DFT results

In experiments on Fe2TiAl (phase not stated), the saturation moment per atom is 0.0275 μB (4.2 K). At the r2SCAN meta-GGA level, Fe2TiAl (Fm-3m) shows a maximum on-site magnetic moment of 0.79 μB, a saturation magnetization of 0.23 T, an abs(P(E_F)) of 93 % and an energy of the lowest non-ferromagnetic order relative to the ferromagnetic state of 27 meV per magnetic atom.
At the r2SCAN meta-GGA level, ScHf2NbCo8 (R3m) shows a maximum on-site magnetic moment of 1.42 μB, a saturation magnetization of 0.62 T, an abs(P(E_F)) of 18 % and an energy of the lowest non-ferromagnetic order relative to the ferromagnetic state of 11 meV per magnetic atom.
According to r2SCAN meta-GGA, MnAl2B (Pmmm) has a maximum on-site magnetic moment of 1.22 μB, a saturation magnetization of 0.00 T, an abs(P(E_F)) of 0.00 % and an energy of the lowest non-ferromagnetic order relative to the ferromagnetic state of -43 meV per magnetic atom.
At the r2SCAN meta-GGA level, Sr2YCu3O6 (P4/mmm) shows a maximum on-site magnetic moment of 0.50 μB, a saturation magnetization of 0.00 T and an energy of the lowest non-ferromagnetic order relative to the ferromagnetic state of -65 meV per magnetic atom.
According to r2SCAN meta-GGA, YTiSiH (P4/nmm) (remark: the magnetic order is undecided) has a maximum on-site magnetic moment of 0.66 μB, a saturation magnetization of 0.00 T, an abs(P(E_F)) of 0.00 % and an energy of the lowest non-ferromagnetic order relative to the ferromagnetic state of -1.3 meV per magnetic atom.
At the r2SCAN meta-GGA level, Ni21In14Sn5Sb2 (P6/mmm) (remark: the magnetic order is undecided) shows a maximum on-site magnetic moment of 0.12 μB, a saturation magnetization of 0.02 T, an abs(P(E_F)) of 6 % and an energy of the lowest non-ferromagnetic order relative to the ferromagnetic state of 1 meV per magnetic atom.
At the r2SCAN meta-GGA level, Gd3Si2O6Cl5 (C2/m) (remark: the magnetic order is undecided) shows a maximum on-site magnetic moment of 6.89 μB, a saturation magnetization of 0.00 T and an energy of the lowest non-ferromagnetic order relative to the ferromagnetic state of -1 meV per magnetic atom.
According to r2SCAN meta-GGA, NaLa10Ru6Rh4Si8O (Amm2) has a maximum on-site magnetic moment of 0.05 μB, a saturation magnetization of 0.01 T, an abs(P(E_F)) of 4 % and an energy of the lowest non-ferromagnetic order relative to the ferromagnetic state of 9 meV per magnetic atom.
At the r2SCAN meta-GGA level, Sc3TaFe8 (P-4m2) shows a maximum on-site magnetic moment of 2.47 μB, a saturation magnetization of 0.96 T and an abs(P(E_F)) of 1 %.
According to r2SCAN meta-GGA, Y8Th4Co5Al (Immm) has a maximum on-site magnetic moment of 1.63 μB, a saturation magnetization of 0.00 T, an abs(P(E_F)) of 0.00 % and an energy of the lowest non-ferromagnetic order relative to the ferromagnetic state of -19 meV per magnetic atom.
According to r2SCAN meta-GGA, Ba2MnWO8 (I-4) (remark: the magnetic order is undecided) has a maximum on-site magnetic moment of 0.76 μB, a saturation magnetization of 0.06 T and an energy of the lowest non-ferromagnetic order relative to the ferromagnetic state of 0.0 meV per magnetic atom.
At the r2SCAN+U level, V4O9 (C2/c) shows a maximum on-site magnetic moment of 1.40 μB, a saturation magnetization of 0.12 T and an energy of the lowest non-ferromagnetic order relative to the ferromagnetic state of 3 meV per magnetic atom.
At the r2SCAN+U level, LiSr6La2V3O16 (Cm) shows a maximum on-site magnetic moment of 0.75 μB, a saturation magnetization of 0.00 T and an energy of the lowest non-ferromagnetic order relative to the ferromagnetic state of -8 meV per magnetic atom.
At the r2SCAN meta-GGA level, Ru4Ge3 (I-43d) shows a maximum on-site magnetic moment of 0.30 μB, a saturation magnetization of 0.14 T, an abs(P(E_F)) of 55 % and an energy of the lowest non-ferromagnetic order relative to the ferromagnetic state of 5 meV per magnetic atom.
According to r2SCAN meta-GGA, MnFe5Al4 (Pmmm) has a maximum on-site magnetic moment of 3.49 μB, a saturation magnetization of 0.00 T and an abs(P(E_F)) of 0.00 %.
At the r2SCAN+U level, K2NaMoO5 (Pbcm) shows a maximum on-site magnetic moment of 0.87 μB, a saturation magnetization of 0.00 T and an energy of the lowest non-ferromagnetic order relative to the ferromagnetic state of -1 meV per magnetic atom.
According to r2SCAN meta-GGA, Mg6PdTe35O78 (P1) has a maximum on-site magnetic moment of 0.12 μB, a saturation magnetization of 0.00 T and an energy of the lowest non-ferromagnetic order relative to the ferromagnetic state of 1 meV per magnetic atom.
At the r2SCAN meta-GGA level, NiCo3Sn6Te6 (R-3) shows a maximum on-site magnetic moment of 0.73 μB, a saturation magnetization of 0.03 T, an abs(P(E_F)) of 99 % and an energy of the lowest non-ferromagnetic order relative to the ferromagnetic state of 19 meV per magnetic atom.
According to r2SCAN meta-GGA, Ag5Nb8O24 (P1) (remark: the magnetic order is undecided) has a maximum on-site magnetic moment of 0.40 μB, a saturation magnetization of 0.07 T, an abs(P(E_F)) of 100 % and an energy of the lowest non-ferromagnetic order relative to the ferromagnetic state of 3 meV per magnetic atom.
According to r2SCAN meta-GGA, Mn2FeGa2Al (P4/nmm) (remark: the magnetic order is undecided) has a maximum on-site magnetic moment of 3.41 μB, a saturation magnetization of 0.00 T, an abs(P(E_F)) of 0.00 % and an energy of the lowest non-ferromagnetic order relative to the ferromagnetic state of -36 meV per magnetic atom.
At the r2SCAN meta-GGA level, Gd12Al17Si3O45N3 (P1) (remark: the magnetic order is undecided) shows a maximum on-site magnetic moment of 6.87 μB, a saturation magnetization of 0.18 T and an energy of the lowest non-ferromagnetic order relative to the ferromagnetic state of -1 meV per magnetic atom.
At the r2SCAN meta-GGA level, ScTiCo2Si2 (P21/m) shows a maximum on-site magnetic moment of 0.89 μB, a saturation magnetization of 0.00 T, an abs(P(E_F)) of 3 % and an energy of the lowest non-ferromagnetic order relative to the ferromagnetic state of -18 meV per magnetic atom.
At the r2SCAN meta-GGA level, CsCe12O24 (R-3) (remark: the magnetic order is undecided) shows a maximum on-site magnetic moment of 0.13 μB, a saturation magnetization of 0.02 T and an abs(P(E_F)) of 92 %.
According to r2SCAN meta-GGA, Ni4Pt5 (I4/mmm) has a maximum on-site magnetic moment of 0.99 μB, a saturation magnetization of 0.53 T, an abs(P(E_F)) of 72 % and an energy of the lowest non-ferromagnetic order relative to the ferromagnetic state of 58 meV per magnetic atom.